Formula, Symmetry, System, Method, Remark, Electron affinity [eV]
ordered Hf0.5Ti0.5S0.5Se1.5, -, sheet, optPBE-vdW, -, 5.5
SnInSbTe4, R3m, "sheet, 1 layer", HSE06 hybrid DFT, doubtful, 4.8
tin arsenide (SnAs), R3m, "sheet, 1 layer", r2SCAN+D3(BJ), -, 4.1
TiSiC2, R3m, "(11-20) surface plane, 6.3 Å film", DFT (PBEsol), "doubtful: the cells may differ in a second way, such as a distortion that only some of them made, so their differences needn't come from the stated change", 4.0